DFT results

amorphous SiO2 with 4.1 OH per nm², reaction Mo(CO)6 → Mo(CO)5* + CO at a full inhibitor layer of methanesulfonic acid (bound by MeSO3H + OH* → CH3SO3* + H2O; 3.4 per nm²), less one molecule per cell,, 1.45 nm² cell
functional: r2SCAN+rVV10
remark: one patch of a glass that a learned potential made; the slab has a lower form
Bader charge of the reacting O atom at the transition state: -1.67 e
Bader charge of the reacting Mo atom at the transition state: 1.41 e
Bader charge of the reacting C atom at the transition state: 1.22 e